We ran r²SCAN on K on Ga's site in wurtzite GaN (P63mc) (charge -2) (remark: such values missed their lab check) and found that its nitrogen 1s initial-state chemical shift in binding energy, referenced to the perfect lattice and averaged over the 3 atoms in the lower-valued of 2 distinct sets lying 2.4 Å from the centre of the defect is -2.19 eV, its N 1s BE(defective) − BE(pristine), initial state only, single atom, higher-valued of 2 kinds of site at 2.4 Å from the defect centre is -2.05 eV and its N 1s binding energy shift relative to defect-free bulk in the initial-state approximation (single atom 3.2 Å from the defect centre) is -0.55 eV.

We ran r²SCAN on Ir at an interstitial site in β-silicon nitride (in the q = -3 charge state) (remark: such values missed their lab check) and found that its N 1s binding energy shift relative to defect-free bulk in the initial-state approximation (single atom 2.6 Å from the defect centre) is -1.04 eV, its N 1s binding energy shift relative to defect-free bulk in the initial-state approximation (single atom 2.7 Å from the defect centre) is -0.66 eV, its N 1s binding energy shift relative to defect-free bulk in the initial-state approximation (single atom 2.8 Å from the defect centre) is -2.26 eV, its average change in nitrogen 1s binding energy from its perfect-crystal value for 2 atoms 2.9 Å from the defect center (initial-state approximation) is -2.12 eV, its average change in nitrogen 1s binding energy from its perfect-crystal value for 2 atoms 3.0 Å from the defect center (initial-state approximation) is -1.69 eV and its average change in nitrogen 1s binding energy from its perfect-crystal value for 2 atoms 3.2 Å from the defect center (initial-state approximation) is -0.92 eV.

When Ge on Al's site next to Hf on Al's site in wurtzite AlN (P63mc) (charge 0) is calculated with r²SCAN (remark: such values missed their lab check), the average change in nitrogen 1s binding energy from its perfect-crystal value for 2 atoms 4.2 Å from the defect center (initial-state approximation) is -0.59 eV and the N 1s binding energy shift relative to defect-free bulk in the initial-state approximation (single atom 5.7 Å from the defect centre) is -0.28 eV.